Relaxed structures from a DFT study of B on C's site next to vanadium (V, which isn't a vacancy) on Si's site in SiC (P63mc)

They can include metastable forms and reference structures, such as a clean host or a free molecule. Learned potentials proposed many of the starting structures, and made any amorphous part.

A periodic cell (BC199Si199V, charge -1, net moment 1 μB), relaxed in DD-r2SCAN (15.1% exact exchange):
400
Lattice="15.3472 0 0 -7.6736 13.291 0 0 0 20.0951" pbc="T T T"
Si 0 0 -0.001
Si 3.07 0 -0.002
Si 6.139 0 -0.002
Si 9.207 0 -0.002
Si 12.277 0 -0.002
Si -1.535 2.659 -0.001
Si 1.534 2.659 -0.001
Si -3.07 5.317 -0.001
Si 0 5.317 -0.001
Si 3.069 5.317 -0.001
Si -4.604 7.974 -0.002
Si -1.535 7.974 -0.001
Si 1.534 7.974 -0.001
Si 4.603 7.974 -0.002
Si -6.139 10.633 -0.001
Si -3.069 10.632 -0.001
Si 0 10.632 0
Si 3.069 10.632 -0.001
Si 6.138 10.633 -0.001
C 0 0 1.883
C 3.069 0 1.882
C 6.139 0.001 1.883
C 9.208 0.001 1.883
C 12.278 0 1.882
C -1.535 2.659 1.882
C 1.534 2.659 1.882
C 4.604 2.658 1.883
C 7.673 2.659 1.882
C 10.742 2.658 1.883
C -3.069 5.317 1.883
C 0 5.317 1.883
C 3.069 5.317 1.883
C 6.139 5.317 1.882
C 9.208 5.317 1.882
C -4.604 7.976 1.882
C -1.535 7.975 1.884
C 1.534 7.975 1.884
C 4.603 7.976 1.882
C 7.673 7.976 1.881
C -6.139 10.633 1.883
C -3.07 10.633 1.883
C 0 10.633 1.884
C 3.069 10.633 1.883
C 6.139 10.633 1.883
Si 0 1.773 2.512
Si 3.069 1.772 2.51
Si 6.14 1.773 2.513
Si 9.207 1.773 2.513
Si 12.278 1.772 2.51
Si -1.535 4.431 2.512
Si 1.535 4.431 2.512
Si 4.604 4.431 2.511
Si 7.673 4.43 2.513
Si 10.743 4.431 2.511
Si -3.07 7.089 2.512
Si 0 7.089 2.513
Si 3.069 7.089 2.512
Si 6.139 7.09 2.509
Si 9.208 7.09 2.509
Si -4.604 9.748 2.512
Si -1.535 9.747 2.513
Si 1.534 9.747 2.513
Si 4.604 9.748 2.512
Si 7.673 9.748 2.511
Si -6.139 12.406 2.512
Si -3.07 12.406 2.512
Si 0 12.406 2.513
Si 3.069 12.406 2.512
Si 6.139 12.406 2.512
C 0 1.773 4.4
C 3.067 1.772 4.397
C 6.139 1.773 4.404
C 9.207 1.773 4.404
C 12.28 1.772 4.397
C -1.535 4.431 4.401
C 1.534 4.431 4.401
C 4.603 4.432 4.399
C 7.673 4.431 4.403
C 10.743 4.432 4.399
C -3.07 7.09 4.401
C 0 7.09 4.402
C 3.069 7.09 4.401
C 6.139 7.093 4.396
C 9.208 7.093 4.396
C -4.605 9.749 4.4
C -1.535 9.748 4.402
C 1.535 9.748 4.402
C 4.604 9.749 4.4
C 7.673 9.749 4.401
C -6.139 12.406 4.401
C -3.071 12.406 4.4
C 0 12.406 4.402
C 3.07 12.406 4.4
C 6.139 12.406 4.401
Si 0 0.001 5.024
Si 3.069 0.001 5.024
Si 6.137 0 5.024
Si 9.209 0 5.024
Si 12.278 0.001 5.024
Si -1.535 2.658 5.023
Si 1.534 2.658 5.023
Si 4.601 2.657 5.019
Si 7.673 2.659 5.035
Si 10.746 2.657 5.019
Si -3.07 5.317 5.024
Si 0 5.317 5.024
Si 3.07 5.317 5.024
Si 6.138 5.322 5.019
Si 9.208 5.322 5.019
Si -4.605 7.977 5.022
Si -1.535 7.976 5.024
Si 1.535 7.976 5.024
Si 4.605 7.977 5.022
Si 7.673 7.977 5.023
Si -6.139 10.634 5.024
Si -3.07 10.634 5.024
Si 0 10.635 5.026
Si 3.07 10.634 5.024
Si 6.139 10.634 5.024
C 0 0.001 6.907
C 3.069 0.001 6.907
C 12.278 0.001 6.907
C -1.533 2.658 6.904
C 1.533 2.658 6.904
C 4.595 2.656 6.894
C 7.673 2.663 6.931
C 10.752 2.656 6.894
C -3.07 5.318 6.906
C 0 5.317 6.906
C 3.069 5.318 6.906
C 6.137 5.33 6.894
C 9.21 5.33 6.894
C -4.604 7.98 6.904
C -1.535 7.976 6.907
C 1.535 7.976 6.907
C 4.604 7.98 6.904
C 7.673 7.979 6.905
C -6.139 10.635 6.907
C -3.071 10.634 6.905
C 0 10.634 6.909
C 3.071 10.634 6.905
C 6.139 10.635 6.907
C -1.539 13.289 6.903
C 1.539 13.289 6.903
Si 1.535 0.887 7.537
Si 4.605 0.888 7.538
Si 7.673 0.867 7.545
Si 10.742 0.888 7.538
Si 13.812 0.887 7.537
Si 0 3.545 7.536
Si 3.066 3.544 7.538
Si 12.28 3.544 7.538
Si 6.112 3.562 7.528
Si 9.234 3.562 7.528
Si -1.535 6.203 7.537
Si 1.535 6.203 7.537
Si 4.603 6.209 7.537
Si 7.673 6.205 7.536
Si 10.744 6.209 7.537
Si -3.07 8.863 7.536
Si 0 8.862 7.538
Si 3.07 8.863 7.536
Si 6.139 8.863 7.537
Si 9.208 8.863 7.537
Si -4.604 11.52 7.538
Si -1.538 11.518 7.541
Si 1.537 11.518 7.541
Si 4.604 11.52 7.538
Si 7.673 11.521 7.537
C 7.673 0.755 9.407
C 1.533 0.886 9.427
C 4.604 0.887 9.427
C 10.743 0.887 9.427
C 13.814 0.886 9.427
C 0 3.546 9.424
C 3.05 3.545 9.425
C 12.297 3.545 9.425
C 6.032 3.62 9.377
C 9.315 3.62 9.377
C -1.533 6.204 9.425
C 1.532 6.204 9.425
C 4.591 6.227 9.424
C 7.673 6.211 9.426
C 10.756 6.227 9.424
C -3.069 8.861 9.424
C 0 8.857 9.426
C 3.068 8.861 9.424
C 6.138 8.866 9.426
C 9.209 8.866 9.426
C -4.606 11.519 9.427
C -1.548 11.496 9.427
C 1.547 11.496 9.427
C 4.605 11.519 9.427
C 7.673 11.521 9.427
V 7.673 2.663 9.915
Si 0 0.001 10.049
Si 3.07 0.002 10.05
Si 12.277 0.002 10.05
Si -1.529 2.659 10.049
Si 1.528 2.659 10.049
Si -3.068 5.319 10.046
Si 0 5.317 10.046
Si 3.068 5.319 10.046
Si -4.6 7.984 10.049
Si -1.535 7.975 10.047
Si 1.535 7.975 10.047
Si 4.6 7.984 10.049
Si 7.673 7.978 10.049
Si -6.139 10.635 10.049
Si 0 10.629 10.048
Si 6.139 10.635 10.049
Si 4.592 2.666 10.053
Si 10.755 2.666 10.053
Si 6.123 5.338 10.053
Si 9.224 5.338 10.053
Si -3.074 10.625 10.05
Si 3.074 10.625 10.05
Si -1.543 13.268 10.059
Si 1.543 13.268 10.059
C 0 -0.001 11.933
B 7.673 2.635 11.905
C -1.524 2.657 11.933
C 1.523 2.657 11.933
C 4.563 2.657 11.933
C 10.784 2.657 11.933
C -3.067 5.318 11.931
C 0 5.317 11.931
C 3.066 5.318 11.931
C 6.121 5.35 11.933
C 9.226 5.35 11.933
C -4.601 7.983 11.933
C -1.535 7.974 11.931
C 1.534 7.974 11.931
C 4.601 7.983 11.933
C 7.673 7.98 11.933
C -6.14 10.633 11.933
C -3.078 10.622 11.934
C 0 10.628 11.933
C 3.077 10.622 11.934
C 6.14 10.633 11.933
C -4.61 13.288 11.934
C -1.56 13.252 11.938
C 1.559 13.252 11.938
C 4.609 13.288 11.934
Si 6.105 1.751 12.547
Si 9.242 1.751 12.547
Si 7.673 4.453 12.53
Si 0 1.772 12.561
Si 3.055 1.773 12.56
Si 12.292 1.773 12.56
Si -1.535 4.43 12.558
Si 1.534 4.43 12.558
Si 4.606 4.428 12.556
Si 10.74 4.428 12.555
Si -3.071 7.089 12.558
Si 0 7.088 12.558
Si 3.07 7.089 12.558
Si 6.132 7.098 12.561
Si 9.214 7.098 12.561
Si -4.606 9.745 12.562
Si -1.536 9.746 12.559
Si 1.536 9.746 12.559
Si 4.605 9.745 12.562
Si 7.673 9.748 12.56
Si -6.14 12.404 12.56
Si -3.077 12.39 12.563
Si 0 12.406 12.559
Si 3.077 12.39 12.563
Si 6.14 12.404 12.56
C 7.673 4.442 14.449
C 0 7.088 14.45
C 0 1.771 14.453
C 3.062 1.769 14.453
C 6.119 1.758 14.461
C 9.227 1.758 14.461
C 12.284 1.769 14.453
C -1.535 4.429 14.45
C 1.534 4.429 14.45
C 4.604 4.428 14.45
C 10.742 4.428 14.45
C -3.07 7.088 14.45
C 3.07 7.088 14.45
C 6.138 7.093 14.453
C 9.209 7.093 14.453
C -4.606 9.745 14.454
C -1.536 9.746 14.451
C 1.535 9.746 14.451
C 4.605 9.745 14.454
C 7.673 9.747 14.452
C -6.141 12.403 14.452
C -3.076 12.398 14.455
C 0 12.405 14.453
C 3.075 12.398 14.455
C 6.14 12.403 14.452
Si 7.673 2.653 15.035
Si 0 -0.001 15.071
Si 6.134 -0.001 15.071
Si 9.213 -0.001 15.071
Si -1.534 2.657 15.071
Si 1.534 2.657 15.071
Si 4.603 2.652 15.07
Si 10.744 2.652 15.07
Si 0 5.315 15.069
Si 3.072 5.314 15.068
Si 6.143 5.315 15.065
Si 9.204 5.315 15.065
Si 12.274 5.314 15.068
Si -1.536 7.974 15.069
Si 1.535 7.974 15.069
Si 4.605 7.974 15.071
Si 7.673 7.974 15.07
Si 10.742 7.974 15.071
Si -6.14 10.632 15.071
Si -3.071 10.631 15.072
Si 0 10.635 15.069
Si 3.071 10.631 15.072
Si 6.139 10.632 15.071
Si -4.606 13.29 15.071
Si 4.605 13.29 15.071
C 7.673 2.656 16.942
C 0 0 16.957
C 3.068 -0.001 16.957
C 12.278 -0.001 16.957
C -1.534 2.658 16.957
C 1.534 2.658 16.957
C 4.601 2.658 16.958
C 10.746 2.658 16.958
C -3.069 5.316 16.955
C 0 5.316 16.955
C 3.069 5.316 16.955
C 6.137 5.316 16.955
C 9.209 5.316 16.955
C -4.604 7.974 16.957
C -1.535 7.974 16.955
C 1.534 7.974 16.955
C 4.603 7.974 16.957
C 7.673 7.974 16.956
C -6.139 10.632 16.957
C -3.07 10.63 16.958
C 0 10.631 16.956
C 3.069 10.631 16.958
C 6.139 10.632 16.957
C -1.536 13.286 16.959
C 1.535 13.286 16.959
Si 1.535 0.886 17.583
Si 4.605 0.886 17.582
Si 7.673 0.887 17.577
Si 10.742 0.886 17.582
Si 13.812 0.886 17.583
Si 0 3.544 17.583
Si 3.07 3.544 17.584
Si 6.141 3.542 17.576
Si 9.205 3.542 17.576
Si 12.277 3.544 17.584
Si -1.535 6.202 17.582
Si 1.535 6.202 17.582
Si 4.605 6.2 17.582
Si 7.673 6.2 17.58
Si 10.742 6.2 17.582
Si -3.07 8.859 17.584
Si 0 8.86 17.582
Si 3.069 8.859 17.584
Si 6.138 8.86 17.583
Si 9.208 8.86 17.583
Si -4.604 11.518 17.583
Si -1.534 11.518 17.584
Si 1.534 11.518 17.584
Si 4.603 11.518 17.583
Si 7.673 11.518 17.583
C 1.534 0.886 19.474
C 4.604 0.886 19.474
C 7.673 0.886 19.472
C 10.743 0.886 19.474
C 13.812 0.886 19.474
C 0 3.545 19.474
C 3.069 3.545 19.475
C 6.139 3.544 19.471
C 9.207 3.544 19.471
C 12.278 3.545 19.475
C -1.535 6.202 19.474
C 1.534 6.202 19.474
C 4.603 6.202 19.474
C 7.673 6.202 19.473
C 10.743 6.202 19.474
C -3.069 8.86 19.474
C 0 8.86 19.474
C 3.069 8.86 19.474
C 6.138 8.861 19.474
C 9.208 8.861 19.474
C -4.604 11.518 19.474
C -1.535 11.518 19.476
C 1.534 11.518 19.476
C 4.604 11.518 19.474
C 7.673 11.519 19.474
Si 4.605 2.658 20.093
Si 7.673 2.658 20.092
Si 10.742 2.658 20.093
Si 6.139 5.315 20.092
Si 9.208 5.315 20.092
Si 7.673 7.974 20.092

A periodic cell (BC199Si199V, charge -2, net moment 2 μB), relaxed in DD-r2SCAN (15.1% exact exchange):
400
Lattice="15.3472 0 0 -7.6736 13.291 0 0 0 20.0951" pbc="T T T"
Si -0.001 0.001 -0.002
Si -1.535 2.66 -0.001
Si 1.534 2.66 -0.001
Si -3.07 5.317 0
Si -0.001 5.317 -0.001
Si 3.069 5.317 0
Si -4.604 7.975 -0.001
Si -1.535 7.975 -0.001
Si 1.534 7.975 -0.001
Si 4.603 7.974 -0.001
Si -6.139 10.633 -0.002
Si -3.069 10.633 -0.001
Si -0.001 10.633 0
Si 3.068 10.633 -0.001
Si 6.138 10.633 -0.002
C -0.001 0 1.882
C 3.068 0 1.88
C 6.138 0.001 1.883
C 9.208 0.001 1.883
C 12.278 0 1.88
C -1.535 2.659 1.882
C 1.533 2.659 1.882
C 4.604 2.658 1.883
C 7.673 2.659 1.882
C 10.742 2.658 1.883
C -3.069 5.317 1.883
C -0.001 5.317 1.884
C 3.068 5.317 1.883
C 6.139 5.317 1.883
C 9.207 5.317 1.883
C -4.604 7.975 1.882
C -1.535 7.975 1.884
C 1.534 7.975 1.884
C 4.603 7.976 1.882
C 7.673 7.976 1.88
C -6.14 10.633 1.882
C -3.07 10.632 1.882
C -0.001 10.632 1.883
C 3.069 10.632 1.882
C 6.139 10.633 1.882
Si -0.001 1.772 2.512
Si 3.068 1.772 2.51
Si 6.141 1.774 2.516
Si 9.206 1.774 2.516
Si 12.278 1.772 2.51
Si -1.536 4.431 2.514
Si 1.534 4.431 2.514
Si 4.604 4.431 2.513
Si 7.673 4.428 2.516
Si 10.742 4.431 2.513
Si -3.07 7.089 2.514
Si -0.001 7.089 2.514
Si 3.069 7.089 2.514
Si 6.139 7.09 2.51
Si 9.207 7.09 2.51
Si -4.605 9.747 2.512
Si -1.535 9.747 2.514
Si 1.534 9.747 2.514
Si 4.604 9.747 2.512
Si 7.673 9.747 2.512
Si -6.139 12.405 2.512
Si -3.071 12.405 2.51
Si -0.001 12.405 2.513
Si 3.07 12.405 2.51
Si 6.138 12.405 2.512
C -0.001 1.772 4.399
C 3.066 1.77 4.395
C 6.14 1.773 4.404
C 9.206 1.773 4.404
C 12.28 1.77 4.395
C -1.535 4.43 4.402
C 1.534 4.43 4.402
C 4.603 4.431 4.399
C 7.673 4.429 4.404
C 10.743 4.431 4.399
C -3.07 7.089 4.402
C -0.001 7.089 4.402
C 3.069 7.089 4.402
C 6.139 7.093 4.395
C 9.207 7.093 4.395
C -4.606 9.748 4.399
C -1.536 9.747 4.402
C 1.534 9.747 4.402
C 4.604 9.748 4.399
C 7.673 9.748 4.4
C -6.14 12.405 4.4
C -3.073 12.404 4.395
C 0 12.405 4.399
C 3.072 12.404 4.395
C 6.139 12.405 4.4
Si -0.001 0 5.025
Si 3.069 0 5.025
Si 6.134 -0.001 5.023
Si 9.212 -0.001 5.023
Si 12.278 0 5.025
Si -1.535 2.657 5.024
Si 1.534 2.657 5.024
Si 4.6 2.656 5.023
Si 10.746 2.656 5.023
Si -0.001 5.316 5.026
Si 3.071 5.316 5.028
Si 6.139 5.321 5.023
Si 9.207 5.321 5.023
Si 12.275 5.316 5.028
Si -4.606 7.976 5.024
Si -1.536 7.975 5.026
Si 1.535 7.975 5.026
Si 4.605 7.976 5.024
Si 7.673 7.975 5.025
Si -6.14 10.633 5.025
Si -3.072 10.634 5.024
Si -0.001 10.635 5.028
Si 3.07 10.634 5.024
Si 6.139 10.633 5.025
Si 7.673 2.659 5.052
C -0.001 0 6.906
C 3.067 -0.001 6.906
C 12.279 -0.001 6.906
C -1.532 2.657 6.903
C 1.531 2.657 6.903
C 4.591 2.653 6.89
C 7.673 2.659 6.944
C 10.755 2.653 6.89
C -3.07 5.317 6.908
C -0.001 5.317 6.907
C 3.069 5.317 6.908
C 6.137 5.331 6.89
C 9.209 5.331 6.89
C -4.605 7.978 6.903
C -1.536 7.975 6.907
C 1.534 7.975 6.907
C 4.604 7.978 6.903
C 7.673 7.977 6.906
C -6.14 10.634 6.906
C -3.073 10.631 6.903
C -0.001 10.633 6.908
C 3.072 10.631 6.903
C 6.139 10.634 6.906
C -1.546 13.283 6.89
C 1.545 13.283 6.89
Si 7.673 0.848 7.546
Si 1.535 0.886 7.538
Si 4.607 0.889 7.538
Si 10.739 0.889 7.538
Si 13.811 0.886 7.538
Si -0.001 3.542 7.538
Si 3.067 3.541 7.542
Si 12.28 3.541 7.542
Si 6.106 3.564 7.546
Si 9.241 3.564 7.546
Si -1.536 6.202 7.539
Si 1.535 6.202 7.539
Si 4.605 6.207 7.542
Si 7.673 6.199 7.538
Si 10.741 6.207 7.542
Si -3.072 8.862 7.538
Si -0.001 8.863 7.539
Si 3.071 8.862 7.538
Si 6.139 8.861 7.538
Si 9.207 8.861 7.538
Si -4.605 11.52 7.538
Si -1.539 11.519 7.542
Si 1.538 11.519 7.542
Si 4.604 11.52 7.538
Si 7.673 11.519 7.538
C 7.673 0.697 9.363
C 1.531 0.885 9.427
C 4.603 0.886 9.425
C 10.743 0.886 9.425
C 13.815 0.885 9.427
C -0.001 3.545 9.425
C 3.032 3.544 9.426
C 12.314 3.544 9.426
C 5.974 3.64 9.363
C 9.372 3.64 9.363
C -1.532 6.205 9.426
C 1.531 6.205 9.426
C 4.586 6.235 9.426
C 7.673 6.204 9.425
C 10.76 6.235 9.426
C -3.07 8.861 9.425
C -0.001 8.857 9.426
C 3.069 8.861 9.425
C 6.138 8.864 9.427
C 9.208 8.864 9.427
C -4.608 11.518 9.427
C -1.555 11.488 9.426
C 1.554 11.488 9.426
C 4.607 11.518 9.427
C 7.673 11.519 9.427
V 7.673 2.659 9.874
Si -0.001 0 10.048
Si 3.074 0.003 10.048
Si 12.272 0.003 10.048
Si -1.525 2.659 10.049
Si 1.524 2.659 10.049
Si 4.586 2.674 10.049
Si 10.76 2.674 10.049
Si -3.069 5.317 10.045
Si -0.001 5.316 10.046
Si 3.068 5.317 10.045
Si 6.117 5.324 10.049
Si 9.23 5.324 10.049
Si -4.599 7.983 10.049
Si -1.536 7.975 10.046
Si 1.534 7.975 10.046
Si 4.598 7.983 10.049
Si 7.673 7.97 10.048
Si -6.14 10.633 10.048
Si -3.074 10.624 10.049
Si -0.001 10.632 10.045
Si 3.073 10.624 10.049
Si 6.139 10.633 10.048
Si -1.531 13.269 10.049
Si 1.53 13.269 10.049
C -0.001 -0.001 11.934
C -1.523 2.656 11.934
C 1.522 2.656 11.934
C 4.561 2.657 11.934
B 7.673 2.659 11.936
C 10.785 2.657 11.934
C -3.067 5.319 11.932
C -0.001 5.317 11.931
C 3.066 5.319 11.932
C 6.118 5.355 11.934
C 9.228 5.355 11.934
C -4.601 7.987 11.934
C -1.535 7.975 11.931
C 1.534 7.975 11.931
C 4.599 7.987 11.935
C 7.673 7.981 11.934
C -6.141 10.634 11.934
C -3.078 10.624 11.935
C -0.001 10.63 11.932
C 3.077 10.624 11.934
C 6.139 10.634 11.934
C -4.61 13.288 11.934
C -1.558 13.255 11.934
C 1.557 13.255 11.934
C 4.609 13.288 11.934
Si 6.124 1.764 12.54
Si 9.222 1.764 12.54
Si 7.673 4.447 12.54
Si -0.001 1.773 12.561
Si 3.06 1.776 12.558
Si 12.287 1.776 12.558
Si -1.536 4.429 12.556
Si 1.535 4.429 12.556
Si 4.611 4.426 12.553
Si 10.735 4.426 12.553
Si -3.072 7.089 12.556
Si -0.001 7.089 12.556
Si 3.071 7.089 12.556
Si 6.131 7.096 12.558
Si 9.215 7.096 12.558
Si -4.605 9.747 12.561
Si -1.536 9.749 12.556
Si 1.535 9.749 12.556
Si 4.603 9.747 12.561
Si 7.673 9.747 12.558
Si -6.139 12.405 12.558
Si -3.072 12.396 12.558
Si -0.001 12.414 12.553
Si 3.071 12.396 12.558
Si 6.138 12.406 12.558
C -0.001 7.089 14.449
C -0.001 1.772 14.454
C 3.061 1.77 14.454
C 6.114 1.758 14.467
C 9.232 1.758 14.467
C 12.285 1.771 14.454
C -1.535 4.43 14.451
C 1.534 4.431 14.451
C 4.605 4.43 14.452
C 10.741 4.43 14.452
C 7.673 4.459 14.467
C -3.07 7.089 14.451
C 3.069 7.089 14.451
C 6.136 7.097 14.454
C 9.21 7.097 14.454
C -4.606 9.748 14.454
C -1.536 9.747 14.451
C 1.534 9.747 14.451
C 4.604 9.748 14.454
C 7.673 9.749 14.452
C -6.141 12.404 14.452
C -3.076 12.399 14.454
C -0.001 12.407 14.452
C 3.075 12.399 14.454
C 6.14 12.404 14.452
Si 7.673 2.659 15.022
Si -0.001 0 15.069
Si 3.069 0 15.068
Si 6.133 0.004 15.069
Si 9.213 0.004 15.069
Si 12.277 0 15.068
Si -1.536 2.657 15.07
Si 1.534 2.657 15.07
Si 4.604 2.652 15.069
Si 10.742 2.652 15.069
Si -0.001 5.316 15.067
Si 3.074 5.314 15.066
Si 6.144 5.319 15.069
Si 9.202 5.319 15.069
Si 12.272 5.314 15.066
Si -4.606 7.975 15.07
Si -1.536 7.975 15.067
Si 1.535 7.975 15.067
Si 4.605 7.975 15.07
Si 7.673 7.975 15.068
Si -6.14 10.633 15.069
Si -3.071 10.634 15.07
Si -0.001 10.639 15.066
Si 3.07 10.634 15.07
Si 6.139 10.633 15.069
C 7.673 2.659 16.941
C -0.001 0 16.957
C 3.068 0 16.957
C 12.278 0 16.957
C -1.534 2.66 16.958
C 1.533 2.66 16.958
C 4.599 2.661 16.96
C 10.747 2.661 16.96
C -3.069 5.317 16.956
C -0.001 5.317 16.955
C 3.068 5.317 16.956
C 6.134 5.32 16.96
C 9.212 5.32 16.96
C -4.603 7.975 16.958
C -1.535 7.975 16.955
C 1.534 7.975 16.955
C 4.602 7.975 16.958
C 7.673 7.976 16.957
C -6.139 10.633 16.957
C -3.069 10.632 16.958
C -0.001 10.632 16.956
C 3.068 10.632 16.958
C 6.138 10.633 16.957
C -1.536 13.287 16.96
C 1.535 13.287 16.96
Si 1.535 0.887 17.582
Si 4.606 0.888 17.581
Si 7.673 0.891 17.575
Si 10.74 0.888 17.581
Si 13.811 0.887 17.582
Si -0.001 3.545 17.582
Si 3.07 3.545 17.584
Si 6.142 3.543 17.575
Si 9.204 3.543 17.575
Si 12.276 3.545 17.584
Si -1.536 6.203 17.581
Si 1.535 6.203 17.581
Si 4.604 6.202 17.584
Si 7.673 6.2 17.581
Si 10.742 6.202 17.583
Si -3.07 8.861 17.582
Si -0.001 8.862 17.581
Si 3.069 8.861 17.582
Si 6.138 8.86 17.582
Si 9.208 8.86 17.582
Si -4.604 11.52 17.582
Si -1.534 11.52 17.584
Si 1.533 11.52 17.583
Si 4.603 11.52 17.582
Si 7.673 11.519 17.582
C 1.534 0.887 19.473
C 4.603 0.886 19.474
C 7.673 0.887 19.472
C 10.743 0.886 19.474
C 13.812 0.887 19.474
C -0.001 3.546 19.474
C 3.068 3.546 19.476
C 6.139 3.544 19.472
C 9.207 3.544 19.472
C 12.278 3.546 19.476
C -1.535 6.203 19.474
C 1.534 6.203 19.474
C 4.602 6.203 19.476
C 7.673 6.203 19.474
C 10.744 6.203 19.476
C -3.069 8.861 19.474
C -0.001 8.86 19.474
C 3.068 8.861 19.474
C 6.138 8.861 19.474
C 9.208 8.861 19.473
C -4.604 11.519 19.474
C -1.535 11.518 19.476
C 1.534 11.518 19.476
C 4.603 11.519 19.474
C 7.673 11.519 19.474
Si 3.069 0.001 20.092
Si 6.139 0.002 20.093
Si 9.207 0.002 20.093
Si 12.277 0.001 20.093
Si 4.605 2.659 20.093
Si 7.673 2.659 20.092
Si 10.741 2.659 20.093
Si 6.139 5.315 20.093
Si 9.207 5.315 20.093
Si 7.673 7.974 20.092
